Calculations on NiPdZn2 [P4/mmm] with r2SCAN yield an avg. Bader vol. (Ni) of 12.4 Å^3, an avg. Bader vol. (Pd) of 16.1 Å^3 and an avg. Bader vol. (Zn) of 11.2 Å^3.
With r2SCAN, we obtain for SnTiSe [P4/nmm] a Ti 3d orbital occupancy per atom of 2.8, a DOS-weighted average of E − EF over occupied Ti 3d states of -2.06 eV, a Sn 5s orbital occupancy per atom of 1.3, a DOS-weighted average of E − EF over occupied Sn 5s states of -8.14 eV, a Sn 5p orbital occupancy per atom of 2.8 and a Se 4p orbital occupancy per atom of 4.6.
With r2SCAN, we obtain for Y3Rh3Ga8 [Immm] a ratio of absorption cross-section to particle volume for a small sphere suspended in water at wavelengths of 400 to 700 nm of 13 μm²/μm³ and a ratio of absorption cross-section to particle volume for a small sphere suspended in water at wavelengths of 700 to 1350 nm of 5.5 μm²/μm³.
Calculations on V4TaHf [F-43m] with r2SCAN yield a DOS at EF of 1.48 per eV per atom.